We ran PBE on HfO2 (space group P42/nmc) and found that its lowest optical phonon at the zone centre (negative if imaginary) is 54.36 cm⁻¹.

When N₂OZr₂ (space group I4/mmm, tetragonal) (under 4.5 GPa) is calculated with LDA, the lowest optical phonon at the zone centre (negative if imaginary) is 136.2 cm⁻¹.

When wurtzite cadmium monosulfide is calculated with PBE, the lowest optical phonon at the zone centre (negative if imaginary) is 43.29 cm⁻¹.

We ran PET-MAD-S 1.6 (machine-learned potential) on ZrAlB4 (space group Pmmm) (+1% biaxial strain in the (001) plane) and found that its lowest optical phonon at the zone centre (negative if imaginary) is 135.1 cm⁻¹.

We ran SevenNet-l3i5 (machine-learned potential) on Br₃ClCs₂Pd (space group Amm2, orthorhombic) and found that its lowest optical phonon at the zone centre (negative if imaginary) is 41.84 cm⁻¹.

We ran PBE on ordered Ti₀.₅Zr₀.₅N (space group P4/mmm, tetragonal) (under 2 GPa) and found that its lowest optical phonon at the zone centre (negative if imaginary) is 218.9 cm⁻¹.

When a two-dimensional crystal of molybdenum(IV) telluride (MoTe₂) (uniaxial strain εyy = -0.8%, y in-plane and ⊥ shortest lattice vector) is calculated with CHGNet 0.3.0+D3(BJ) (machine-learned potential), the lowest optical phonon at the zone centre (negative if imaginary) is 96.33 cm⁻¹.

When tetragonal BiOBr (space group P4/nmm) is calculated with MACE-MPA-0+D3(BJ) (machine-learned potential), the lowest optical phonon at the zone centre (negative if imaginary) is 57.78 cm⁻¹.

We ran PBE on InN (space group F-43m) (+2% uniaxial strain along [111], other dimensions held) and found that its lowest optical phonon at the zone centre (negative if imaginary) is 418.0 cm⁻¹.

We ran MACE-MPA-0 (machine-learned potential) on BiIn3O6 (space group R3) and found that its lowest optical phonon at the zone centre (negative if imaginary) is 99.06 cm⁻¹.

When ordered Si₀.₅Ge₀.₅ (space group P3m1, trigonal) (+2% (101̄0) biaxial strain) is calculated with PBEsol, the lowest optical phonon at the zone centre (negative if imaginary) is 63.72 cm⁻¹.

We ran PBE on CuBSe2 (space group P3m1) and found that its lowest optical phonon at the zone centre (negative if imaginary) is 64.25 cm⁻¹.

When Hf₂N₄Si (space group I4̄2d, tetragonal) is calculated with PET-MAD-S 1.6 (machine-learned potential), the lowest optical phonon at the zone centre (negative if imaginary) is 100.4 cm⁻¹.

When BeCd₃SeTe₄Zn (space group C222, orthorhombic) is calculated with PET-OMat-S (machine-learned potential), the lowest optical phonon at the zone centre (negative if imaginary) is 33.73 cm⁻¹.

When rubidium niobate (RbNbO₃) (space group Amm2, orthorhombic) (in the KNbO₃ lattice) is calculated with PBEsol, the lowest optical phonon at the zone centre (negative if imaginary) is -38.03 cm⁻¹, the mean electronic relative permittivity is 5.818 and the long-wavelength refractive index (mean over directions) is 2.412.

When KLaHf₂O₆ (potassium lanthanum hafnium oxide) (space group P4/mmm, tetragonal) (under 3 GPa) is calculated with r²SCAN+D3(BJ)-ATM, the lowest optical phonon at the zone centre (negative if imaginary) is -33.51 cm⁻¹.

We ran rev-vdW-DF2 on nickelous bromide (NiBr₂) (space group P3̄m1, trigonal) and found that its lowest optical phonon at the zone centre (negative if imaginary) is 104.5 cm⁻¹.

When intermetallic Pt₂Ni₃Cu₅ (space group C2/m, monoclinic) is calculated with PET-OMat-S (machine-learned potential), the lowest optical phonon at the zone centre (negative if imaginary) is 78.56 cm⁻¹.

When rhombohedral elemental antimony (space group R3̄m, rhombohedral) (+2.4% (0001) biaxial strain) is calculated with PET-OMat-S (machine-learned potential), the lowest optical phonon at the zone centre (negative if imaginary) is 106.6 cm⁻¹.

We ran MACE-MPA-0+D3(BJ) (machine-learned potential) on Hg₄Mg₂Se₃Te₃ (space group P3m1, trigonal) and found that its lowest optical phonon at the zone centre (negative if imaginary) is 15.55 cm⁻¹.

When Al₄SSe₂Te (space group P3m1, trigonal) is calculated with PET-MAD-S 1.6+D3(BJ) (machine-learned potential), the lowest optical phonon at the zone centre (negative if imaginary) is 19.75 cm⁻¹.

We ran rev-vdW-DF2 on hafnium(IV) telluride (HfTe₂) (space group P3̄m1, trigonal) and found that its lowest optical phonon at the zone centre (negative if imaginary) is 90.96 cm⁻¹.

We ran MACE-MPA-0 (machine-learned potential) on Ba2LaCu2InO7 (space group Pmm2) and found that its lowest optical phonon at the zone centre (negative if imaginary) is 56.08 cm⁻¹.

When PbSSe₂Sn₂ (space group P3̄m1, trigonal) (-3.6% (112̄0) biaxial strain) is calculated with PET-OMat-S (machine-learned potential), the lowest optical phonon at the zone centre (negative if imaginary) is -37.30 cm⁻¹.